First-principles data

According to HSE06@PBE, the (001) surface of AlTaO4 (P2/c) (4.9 Å film) has an ionization energy of 8.0 eV.